First-principles data

H-terminated Ge(100)-(2×1) (one H per dimer atom), etch step (*Ge)Ge(OH)3 + HF(g) → *GeH + GeF(OH)3(g) (HF breaking the last Ge-Ge back bond; once the site has reacted with 2 H2O), periodic slab with a lateral area of 1.28 nm² | r²SCAN+rVV10 | outward dipole moment of the cell at the TS relative to the unreacted surface: -0.29 e Å | charge q on the reacting F at the TS geometry by Hirshfeld partitioning: -0.23 e | charge q on the reacting H at the TS geometry by Hirshfeld partitioning: 0.00 e
clean AlAs(110) surface, reaction SbH3(g) → SbH2* + H* (dissociative adsorption; SbH2 goes to the Al atom and H to the As atom) at two bonded surface atoms (bare Al and bare As), periodic cell with a 1.36 nm² cross section | r²SCAN+rVV10 | outward dipole moment of the cell at the transition state relative to the unreacted surface: 0.01 e Å | Δμ (outward, per cell), adsorbed products minus pre-step surface: -0.08 e Å
α-cristobalite SiO₂(101) with a single-silanol density of 4.9 nm⁻², reaction O-SiH2(NEt2)* + O → O-SiH2(NEtCHMe)* + OH (hydrogen abstraction by a radical; following O-H* + SiH2(NEt2)2 → O-SiH2(NEt2)* + HNEt2; the grafted Si is bonded to one O of the surface), periodic cell with a 1.63 nm² cross section | r²SCAN+rVV10 | μ_after − μ_before for the surface in this step (per cell, outward component, without any gaseous product): 0.04 e Å
otherwise Cl-covered Si(001)-2×1, reaction I* + H* → HI(g) (recombinative desorption) at the two atoms of one dimer (Si-I and Si-H), 2.36 nm² cell | r²SCAN+rVV10 (remark: the saddle may be that of another motion) | outward dipole moment of the cell at the transition state relative to the unreacted surface: 0.35 e Å | Hirshfeld charge at the TS geometry of the I atom taking part in the reaction: 0.25 e | Hirshfeld charge at the TS geometry of the H atom taking part in the reaction: 0.07 e
bare monoclinic HfO2(-111), reaction SiH4 → SiH3* + H* (dissociative adsorption), 1.31 nm² cell | r²SCAN+rVV10 | Δμ (outward, per cell), adsorbed products minus pre-step surface: -0.09 e Å
clean GaP(001)-2×4 with mixed dimers, reaction Zn(C2H5)2(g) → ZnC2H5* + C2H5* (dissociative adsorption; ZnC2H5 goes to the P atom and C2H5 to the Ga atom) at the two atoms of one dimer (bare Ga and bare P), periodic cell with a 2.36 nm² cross section | r²SCAN+rVV10 | Δμ (outward, per cell), adsorbed products minus pre-step surface: 0.22 e Å
H/Si(111), reaction Cl(g) + H* → HCl(g) (abstraction by a radical) at a surface Si atom, periodic cell with a 1.15 nm² cross section | r²SCAN+rVV10 (remark: a state is metallic, and so sensitive to the k-mesh; other bonds change too) | outward dipole moment of the cell at the transition state relative to the unreacted surface: -0.51 e Å | Hirshfeld charge at the TS geometry of the Si atom taking part in the reaction: 0.07 e | Hirshfeld charge at the TS geometry of the H atom taking part in the reaction: -0.04 e | Hirshfeld charge at the TS geometry of the Cl atom taking part in the reaction: -0.19 e
β-Si₃N₄(0001) with surface group densities of 6.0 nm⁻² for NH₂ and 6.0 nm⁻² for NH, etch step (*N)2(*NH)Si(CH3) + HCl(g) → (*N)2(*NH)SiCl + CH4(g) (HCl replacing CH3), periodic slab with a lateral area of 1.50 nm² | r²SCAN+rVV10 | Δμ_⊥ per cell (outward positive, post-step minus pre-step surface, any gas product gone): -0.17 e Å
bare GaSb(110), etch step *SbH2 + *SbH → *Sb + SbH3(g) (SbH3 forming from SbH2 and a neighbouring SbH; once the site has reacted with 3 HCl), 1.58 nm² cell | r²SCAN+rVV10 (remark: the path doesn't form the gaseous product) | outward dipole moment of the cell at the TS relative to the unreacted surface: -0.08 e Å
Si₀.₅Ge₀.₅(100)-(2×1):H (one H per dimer atom), etch step (*Si)SiH3 → *SiH + SiH2(g) (SiH2 leaving; once the site has reacted with 2 H2), reacting Si with initial Si–H 1.48, 1.48, 1.49 Å and Si–Si 2.35 Å, 1.48 Å and 2.35 Å bonds cleaved, 1.22 nm² supercell | r²SCAN+rVV10 (remark: may include the relief of strain in an etched pit; one random arrangement of the alloy) | Δμ_⊥ per cell (outward positive, post-step minus pre-step surface, any gas product gone): 0.03 e Å
bare (110)-oriented InP substrate, etch step HF(g) → F (on 1 In) + H (on 1 P) (HF splitting its H-F bond, starting over In and P), periodic slab with a lateral area of 1.47 nm² | r²SCAN+rVV10 | outward dipole moment of the cell at the TS relative to the unreacted surface: -0.07 e Å | change in the slab's outward dipole per simulation cell from the unreacted surface to the products before desorption: -0.15 e Å
hydroxylated α-Al₂O₃(0001) surface bearing 15.3 bridging OH per nm², reaction O-H* + SiBr4 → O-SiBr3* + HBr (first ligand exchange), periodic cell with a 1.37 nm² cross section | r²SCAN+rVV10 | μ_after − μ_before for the surface in this step (per cell, outward component, without any gaseous product): -0.44 e Å
amorphous InGaZnO₄ with a surface OH density of 6.9 nm⁻², reaction O-H* + W(NtBu)2(NMe2)2 → O-W(NtBu)2(NMe2)* + HNMe2 (first ligand exchange), periodic cell with a 1.16 nm² cross section | r²SCAN+rVV10 (remark: one patch of a glass that a learned potential made) | μ_after − μ_before for the surface in this step (per cell, outward component, without any gaseous product): 0.21 e Å
bare (110)-oriented GaAs substrate, etch step *AsH + HF(g) → F (on 1 Ga) + *AsH-H (HF splitting its H-F bond; once the site has reacted with 1 HF), periodic slab with a lateral area of 1.35 nm² | r²SCAN+rVV10 | outward dipole moment of the cell at the TS relative to the unreacted surface: -0.13 e Å | change in the slab's outward dipole per simulation cell from the unreacted surface to the products before desorption: -0.19 e Å
Si(001)-2×1 whose top layer is P, clean, neutral Sb atom on Si's site, periodic cell with a 2.36 nm² cross section | r²SCAN+rVV10 (remark: a carrier lies partly on the slab's underside; a state is metallic, and so sensitive to the k-mesh) | change in the cell's outward dipole (with Sb in the fourth atomic layer (between the dimer rows), from the slab with Sb in the ninth atomic layer): -0.02 e Å | change in the cell's outward dipole (with Sb in the sixth atomic layer, from the slab with Sb in the ninth atomic layer): -0.04 e Å
pristine wurtzite ZnO(101̄0), etch step *ZnF + HF(g) → *ZnF-F + H (on 1 O), where F is shared with Zn (HF splitting its H-F bond; once the site has reacted with 1 HF), periodic slab with a lateral area of 1.34 nm² | r²SCAN+rVV10 | change in the slab's outward dipole per simulation cell from the unreacted surface to the products before desorption: -0.09 e Å